Formula  System  Functional  Remark  Result
CoSi$_2$(111) slab with one Sb atom substituted at the Co site 3.8 Å below its Si-terminated surface  -  rev-vdW-DF2  metastable, as a structure with a displaced host atom lies lower  height of Sb above the clean surface's top atoms -3.49 Å; displacement of Sb from the lattice site 0.29 Å; distance from Sb to the nearest Si 2.64 Å; Bader charge of Sb -0.41 e; largest displacement of a host atom 0.82 Å
Sb occupying a single Si vacancy 2.6 Å below the MnP-type RhSi(011) surface with Si termination  cell edges b₀ < a₀ < c₀  rev-vdW-DF2  -  height of Sb above the clean surface's top atoms -2.36 Å; displacement of Sb from the lattice site 0.19 Å; distance from Sb to the nearest Rh 2.54 Å; distance from Sb to the nearest Si 2.85 Å; Bader charge of Sb 0.72 e; largest displacement of a host atom 0.44 Å
Sb in place of one Ni atom 3.8 Å below the Ni-terminated δ-Ni2Si(100) surface  axes b < a < c  rev-vdW-DF2  a host atom moved far off its site; metastable, as a structure with a displaced host atom lies lower  height of Sb above the clean surface's top atoms -3.58 Å; displacement of Sb from the lattice site 0.36 Å; distance from Sb to the nearest Ni 2.50 Å; distance from Sb to the nearest Si 2.75 Å; Bader charge of Sb 0.32 e; largest displacement of a host atom 1.41 Å
one Sb atom filling a single Si vacancy in the top atomic layer of the Si-terminated (021) facet of ZrSi$_2$  axes c < a < b  rev-vdW-DF2  -  height of Sb above the clean surface's top atoms 0.39 Å; displacement of Sb from the lattice site 0.39 Å; distance from Sb to the nearest Si 2.68 Å; distance from Sb to the nearest Zr 3.04 Å; Bader charge of Sb -0.59 e; largest displacement of a host atom 0.07 Å
one Sb atom replacing one Si atom 3.1 Å under the Si-terminated (111) face of TiSi$_2$ in the C54 structure  crystal axes a, b, c in order of increasing length  rev-vdW-DF2  the clean surface is partly reconstructed  height of Sb above the clean surface's top atoms -3.04 Å; displacement of Sb from the lattice site 0.08 Å; distance from Sb to the nearest Ti 2.65 Å; distance from Sb to the nearest Si 2.67 Å; Bader charge of Sb -0.48 e; largest displacement of a host atom 0.33 Å
Sb in place of one Al atom 4.7 Å below the Al(111) surface  -  rev-vdW-DF2  -  height of Sb above the clean surface's top atoms -4.60 Å; displacement of Sb from the lattice site 0.10 Å; distance from Sb to the nearest Al 2.92 Å; Bader charge of Sb -1.18 e; largest displacement of a host atom 0.16 Å
Sb substituting for one Si atom in the top layer of the Co/Si-terminated CoSi(100) surface  -  rev-vdW-DF2  -  height of Sb above the clean surface's top atoms 0.65 Å; displacement of Sb from the lattice site 0.65 Å; distance from Sb to the nearest Co 2.52 Å; distance from Sb to the nearest Si 2.94 Å; Bader charge of Sb 0.19 e; largest displacement of a host atom 0.10 Å
one Sb atom filling a single Al vacancy in the top atomic layer of the Al-terminated (110) facet of Al$_3$Ti  -  rev-vdW-DF2  -  height of Sb above the clean surface's top atoms 0.26 Å; displacement of Sb from the lattice site 0.26 Å; distance from Sb to the nearest Al 2.83 Å; distance from Sb to the nearest Ti 2.95 Å; Bader charge of Sb -1.16 e; largest displacement of a host atom 0.13 Å
one Sb atom filling a single Si vacancy in the top atomic layer of the Si-terminated (011) facet of PtSi  cell edges b₀ < a₀ < c₀  rev-vdW-DF2  -  height of Sb above the clean surface's top atoms 0.46 Å; displacement of Sb from the lattice site 0.46 Å; distance from Sb to the nearest Pt 2.72 Å; distance from Sb to the nearest Si 3.02 Å; Bader charge of Sb 0.53 e; largest displacement of a host atom 0.06 Å